Formula	Case	Theory	Remark	Result
indium gallium oxide (amorphous, 1 In per 1 Ga)	In atom (bonded to 6 O; 2.57 Å from the defect) at interstitial H (charge +1; as a hydroxyl; nearest metals In at 2.6 Å, Ga at 2.8 Å, In at 2.8 Å, Ga at 3.0 Å and Ga at 3.0 Å)	LAK on r2SCAN geometries	such values missed their lab check, which had only other elements; a learned potential made the glass	indium-115 quadrupolar coupling C_Q -337 MHz
amorphous InGaZnO4	In atom (with a share of the trapped electrons; neighbours O at 2.09, 2.13 and 2.17 Å; nearest metal Ga at 2.73 Å; 1.41 Å from the defect) at an O vacancy (charge 0; the missing O was bonded to 2 In and 1 Ga; nearest metals In at 1.4 Å, Ga at 1.7 Å, In at 2.2 Å, Ga at 3.7 Å and Ga at 3.7 Å)	DFT-r2SCAN	such values missed their lab check, which had only other elements; a learned potential made the glass	indium-115 quadrupolar coupling C_Q -197 MHz; EFG asymmetry parameter η 0.65
amorphous mixed oxide of indium, gallium and zinc in the atomic proportions 3:1:1	In atom (bonded to 6 O; 3.54 Å from the defect) at an O vacancy (charge 0; the missing O was bonded to 3 In and 1 Ga; nearest metals In at 1.7 Å, Ga at 1.7 Å, In at 2.6 Å, In at 2.8 Å and In at 3.5 Å)	DFT-r2SCAN	such values missed their lab check, which had only other elements; a learned potential made the glass	indium-115 quadrupolar coupling C_Q -146 MHz; EFG asymmetry parameter η 0.74
amorphous In2O3	In atom (bonded to 5 O; 3.54 Å from the defect) at interstitial H (charge -1; as a hydroxyl; nearest metals In at 2.6 Å, In at 2.7 Å, In at 2.7 Å, In at 3.2 Å and In at 3.2 Å)	DFT-r2SCAN	such values missed their lab check, which had only other elements; a learned potential made the glass; it may ionize in a larger cell; metals trap two of the electrons, and in HSE06 such forms are almost never as stable as charge +1; includes a lasting rearrangement of the glass	indium-115 quadrupolar coupling C_Q 308 MHz; EFG asymmetry parameter η 0.77
amorphous mixed oxide of indium, gallium and zinc in the atomic proportions 2:1:1	In atom (bonded to 5 O at 2.06 to 2.35 Å), defect-free, melt-quenched sample 4	HSE06 on r2SCAN geometries	such values missed their lab check, which had only other elements; a learned potential made the glass	indium-115 quadrupolar coupling C_Q -302 MHz
amorphous mixed oxide of indium, gallium and zinc in the atomic proportions 5:1:6	In atom (bonded to 5 O; 3.34 Å from the defect) at an O vacancy holding two H (charge +2; as one H on metal and a hydroxyl; the missing O was bonded to 3 In; nearest metals In at 2.0 Å, In at 2.3 Å, In at 2.6 Å, In at 2.9 Å and In at 3.3 Å)	HSE06 on r2SCAN geometries	such values missed their lab check, which had only other elements; a learned potential made the glass	indium-115 quadrupolar coupling C_Q -129 MHz
indium gallium oxide (amorphous, 3 In per 1 Ga)	In atom (bonded to 6 O; 3.14 Å from the defect) at interstitial H (charge +1; as a hydroxyl; nearest metals Ga at 2.3 Å, In at 2.6 Å, In at 2.8 Å, In at 3.0 Å and In at 3.0 Å)	DFT-r2SCAN	such values missed their lab check, which had only other elements; a learned potential made the glass	indium-115 quadrupolar coupling C_Q 258 MHz; EFG asymmetry parameter η 0.38
amorphous In-Zn oxide (In:Zn = 2:1)	In atom (bonded to 5 O; 3.77 Å from the defect) at interstitial H (charge +1; as a hydroxyl; nearest metals Zn at 2.4 Å, In at 2.7 Å, In at 2.7 Å, Zn at 2.8 Å and In at 2.9 Å)	LAK on r2SCAN geometries	such values missed their lab check, which had only other elements; a learned potential made the glass; includes a lasting rearrangement of the glass	indium-115 quadrupolar coupling C_Q 230 MHz
amorphous mixed oxide of indium, gallium and zinc in the atomic proportions 4:1:1	In atom (bonded to 5 O; to 6 O without the defect; 2.83 Å from the defect) at an O vacancy holding one H (charge +1; as H on metal; the missing O was bonded to 3 In and 1 Ga; nearest metals In at 2.2 Å, In at 2.3 Å, Zn at 2.8 Å, In at 2.8 Å and Ga at 3.3 Å)	DFT-r2SCAN	such values missed their lab check, which had only other elements; a learned potential made the glass	indium-115 quadrupolar coupling C_Q 137 MHz; EFG asymmetry parameter η 0.56
amorphous mixed oxide of indium, gallium and zinc in the atomic proportions 2:2:1	In atom (bonded to 6 O at 2.06 to 2.64 Å), defect-free, melt-quenched sample 6	r2SCAN with semicore states	such values missed their lab check, which had only other elements; a learned potential made the glass	indium-115 quadrupolar coupling C_Q -165 MHz
amorphous mixed oxide of indium, gallium and zinc in the atomic proportions 3:1:2	In atom (bonded to 6 O at 2.14 to 2.23 Å), defect-free, melt-quenched sample 7	r2SCAN with semicore states	such values missed their lab check, which had only other elements; a learned potential made the glass; the sign means little, as η is near 1	indium-115 quadrupolar coupling C_Q 127 MHz
indium gallium oxide (amorphous, 2 In per 1 Ga)	In atom (bonded to 5 O at 2.06 to 2.27 Å), defect-free, melt-quenched sample 1	LAK on r2SCAN geometries	such values missed their lab check, which had only other elements; a learned potential made the glass	indium-115 quadrupolar coupling C_Q -269 MHz
amorphous mixed oxide of indium, gallium and zinc in the atomic proportions 1:2:1	In atom (bonded to 5 O; to 4 O without the defect; 3.92 Å from the defect) at an O vacancy holding one H (charge -1; as H on metal; the missing O was bonded to 2 In and 1 Ga; nearest metals Ga at 1.6 Å, In at 1.9 Å, In at 2.3 Å, In at 3.2 Å and Zn at 3.3 Å)	HSE06 on r2SCAN geometries	such values missed their lab check, which had only other elements; a learned potential made the glass; metals trap two of the electrons, and in HSE06 such forms are almost never as stable as charge +1	indium-115 quadrupolar coupling C_Q -441 MHz
amorphous mixed oxide of indium, gallium and zinc in the atomic proportions 10:1:1	In atom (with a share of the trapped electrons; neighbours O at 2.15, 2.21, 2.24, 2.27 and 2.42 Å; nearest metal In at 3.20 Å; 1.81 Å from the defect) at an O vacancy (charge 0; the missing O was bonded to 3 In; nearest metals In at 1.8 Å, In at 1.8 Å, In at 3.0 Å, In at 3.2 Å and In at 3.5 Å)	DFT-r2SCAN	such values missed their lab check, which had only other elements; a learned potential made the glass	indium-115 quadrupolar coupling C_Q -153 MHz; EFG asymmetry parameter η 0.12
amorphous mixed oxide of indium, gallium and zinc in the atomic proportions 5:1:3	In atom (bonded to 5 O; to 6 O without the defect; 2.24 Å from the defect) at an O vacancy (charge 0; the missing O was bonded to 3 In and 1 Zn; nearest metals Zn at 1.6 Å, In at 2.0 Å, In at 2.2 Å, In at 2.4 Å and In at 3.6 Å)	LAK on r2SCAN geometries	such values missed their lab check, which had only other elements; a learned potential made the glass; it may ionize in a larger cell	indium-115 quadrupolar coupling C_Q -211 MHz